RPBE on r2SCAN geometries predicts that the recoil ejection of S from the surface of clean Cu(110) + 11.2 S/nm² (kick along the outward normal to the S atom, which has 4 S-Cu bonds to the surface and is outermost, 0.72 nm² cell at 0 K) (remark: the same calculation in r2SCAN missed its lab check on differences between elements' cohesive energies) has an energy to remove a neutral S atom to infinity without relaxation of 4.61 eV. r²SCAN gives the recoil ejection of InF from the surface of fluorinated bixbyite In2O3(111) bearing 3.4 F per nm² in bridging sites (kick along the outward normal to the group InF as a whole with ligands that it shared with its neighbours, which has 3 In-O, 2 In-F and 2 F-In bonds to the surface and whose In lies 1.50 Å below the highest atom, 1.78 nm² cell at 0 K) (remark: not checked against measurements) an energy required to fully detach neutral InF without re-optimisation of either fragment of 9.99 eV. HSE06 on r2SCAN geometries gives the recoil ejection of MgF4 from the surface of initially bare MgO(100), then modified (O replaced by 2 F: 11.4 per nm²) (kick along the outward normal to the group MgF4 as a whole with ligands that it shared with its neighbours, which has 1 Mg-F and 7 F-Mg bonds to the surface and whose Mg lies 0.45 Å below the highest atom, 1.41 nm² cell at 0 K) (remark: not checked against measurements; may be of another electronic state than r2SCAN's) an energy required to fully detach neutral MgF4 without re-optimisation of either fragment of 18.63 eV. RPBE on r2SCAN geometries predicts that the recoil ejection of MoF from the surface of F-doped ML MoS2, 2.9 nm⁻² of F on S sites (kick along the outward normal to the group MoF as a whole with ligands that it shared with its neighbours, which has 5 Mo-S and 1 F-Mo bonds to the surface and whose Mo lies 1.53 Å below the highest atom, 1.40 nm² cell at 0 K) (remark: not checked against measurements) has an energy required to fully detach neutral MoF without re-optimisation of either fragment of 10.19 eV.